V6O13 (space group C2/m), -0.5% biaxial strain in the (001) plane by DFT (PBE) => N(E) within ~0.4 eV of E_F 0.318 states/eV per atom, electron spin polarization in an energy window around E_F 64.20 %, maximum spin magnetic moment on a single atom 0.731 μ_B, E_strained − E_unstrained 0.685 meV atom⁻¹, average in-plane stress (σ_xx + σ_yy)/2 (tensile > 0) -1.871 GPa
Ga₂AlAs₃ (space group P3m1) by rSCAN => hole conductivity effective mass (directional harmonic mean) 0.164 mₑ
Cu3PSb (space group P3m1), at 2 GPa by PBE+D3(BJ) => calculated energy band gap 0.00 eV
Na₂Zn₂O₃ (space group P4₃2₁2) by DFT-LDA => average electron effective mass 0.24 mₑ
Pb2ZrTiO6 (space group P4mm) by DFT (PBE) (remark: doubtful) => average electron effective mass 0.93 mₑ
Co2Ni2GeSi3 (space group Pm) by SevenNet-l3i5 (machine-learned potential) => bulk modulus K 170 GPa
Co2AgCu2 (space group C2/m), +1% uniaxial strain along [001] by DFT (PBEsol) => net magnetization 0.65 μB/atom
hafnium disulphide, free-standing 2D crystal, +1.5% in-plane biaxial strain by DFT (PBEsol) => CBM depth below vacuum 5.08 eV
CsLiO (space group P63/mmc) by SCAN => formation energy per atom -1.39 eV/atom
rock salt indium(III) nitride (space group Fm3̄m) by DFT (PBE) => formation energy per atom 0.30 eV/atom; vs experimental value: InN (P63mc): formation enthalpy -4.8 kcal/mol (298 K)
HfRhGe (space group P6̄2m), under 6 GPa by r2SCAN meta-GGA => N(E) within ~0.2 eV of E_F 0.563 states/eV per atom
BiSb₅Se₂Te₇, free-standing 2D crystal by BLYP => calculated direct band gap 0.900 eV